Simulation summary

HSE gives a Ni atom occupying a Ga lattice site in alpha-gallium nitride (charge -1, spin 1, about C1 symmetry, nucleus: N with 3 Ga at 1.91 Å and 1 Ni at 2.02 Å, 2.02 Å from the atom with the most spin) a net p spin on the atom (in its PAW sphere) of 0.039 electrons.